bare monoclinic HfO2(001), surface Hf atom (bonded to 6 O; 0.8 Å below the adsorbate-free surface's top heavy atom) beside intact adsorbed SiMe3Cl, coverage 0.95 per nm² by r²SCAN ΔSCF on r²SCAN+rVV10 geometries (remark: its lab check passed, but had no case like this; the surface is metastable, as it has a lower form; its calibration, in a metal, may not carry over; at best metastable, as a reacted form is lower; a bond of the surface opens; less sure for a transition metal in a compound) => Hf 4f7/2 core ionization energy (relative to the vacuum level of the surface with no adsorbate, calibrated using one experimental peak) 21.90 eV